r2SCAN+rVV10 gives CrCs2SSe2 (#15) a magnitude of the Cr quadrupole coupling constant of 21.0 MHz, a highest Cr NQR frequency of 10.5 MHz, an EFG tensor eigenvalue V_zz for Se of 8.50 ×10²¹ V/m², an asymmetry parameter η of the Se EFG tensor of 0.48, an EFG tensor eigenvalue V_zz for S of -7.05 ×10²¹ V/m² and an asymmetry parameter η of the S EFG tensor of 0.22.

r2SCAN predicts that Al2Ca3O18Se6 (#167) has an average volume per atom of 13.6 Å^3/atom.

r2SCAN+rVV10 predicts that Br3ClCs2Cu (#71) has a magnetic polarization J of 0.051 T and a spin polarization ratio at the Fermi level of -79 %.

HSE06 predicts that C6H16Cl4N2Pb (P21/c) has a calculated E_g (direct) of 3.87 eV, a calculated E_g (with SOC) of 3.07 eV and a calculated minimum direct band gap with spin-orbit coupling of 3.07 eV.

r2SCAN+rVV10 predicts that Al3Br12Nd (#152) has an E_f of -1.47 eV atom⁻¹.

r2SCAN+rVV10 gives C5H3N3O5 (#33) a number of electrons in occupied 2p states per N atom of 2.3 and a mean energy of the filled nitrogen 2p states measured from the valence band edge of -6.94 eV.

HSE06 gives Sr6TeSe2S3 (C2/m) a calculated bandgap of 2.71 eV.

r2SCAN gives Ce4PaS10 (#87) a worst-axis resistivity scaling figure of merit ρ_0 × λ of 168 ×10⁻¹⁶ Ω m² and a charge-current spin polarization P_j of 100 %.

r2SCAN+rVV10 predicts that 1T-PdS2 (P-3m1) has a worst-axis resistivity scaling figure of merit ρ_0 × λ of 34.8 ×10⁻¹⁶ Ω m².

r2SCAN gives CuSnP (P-6m2) a Drude plasma frequency of 5.34 eV, a root mean square (RMS) electron velocity on the Fermi surface of 9.46 ×10⁵ m/s, a bulk resistivity × electron mean free path of 17.1 ×10⁻¹⁶ Ω m², a lowest free-carrier plasma energy of 4.42 eV, a maximum plasma energy ħω_p of 5.75 eV and a product of resistivity and electron mean free path along the most favourable axis of 14.5 ×10⁻¹⁶ Ω m².

HSE06 gives SrAlTaO5 (C2/c) a calculated E_g (direct) of 5.63 eV, a calculated E_g (with SOC) of 5.47 eV and a calculated minimum direct band gap with spin-orbit coupling of 5.57 eV.

r2SCAN+rVV10 gives BaNpS3 (#62) a mean Ba Bader volume of 27.4 Å³, a mean Np Bader volume of 18.8 Å³ and a mean S Bader volume of 30.7 Å³.